AgF2H in R-3m by DFT (PBEsol) → a-axis lattice constant 3.692 Å, c-axis lattice parameter 14.04 Å, ρ 4.412 g/cc, mean nearest-neighbour (NN) spacing 1.470 Å, shortest F–X distance (X in the first shell) 1.145 Å, longest F bond length in the first coordination shell 1.145 Å
SiTe2 in P21/c by rev-vdW-DF2 → cell volume per atom 32.9 Å³/atom
In6TaVO8 in Pmm2, +1.6% (001) biaxial strain, out-of-plane dimension fixed by HSE06 hybrid DFT → mean nearest-neighbour (NN) spacing 2.016 Å, shortest Ta–X distance (X in the first shell) 1.842 Å, longest Ta bond length in the first coordination shell 1.876 Å
Ga3AlNAs3 in P3m1 by HSE06 hybrid DFT → DOS near E_F (about ±0.2 eV) 0.047 states/eV per atom